Within PET-OMAD-S (machine-learned potential), tetragonal Hf$_{4}$MoGe$_{3}$ [I4/mcm, no. 140] is found to have a bulk modulus B of 144 GPa.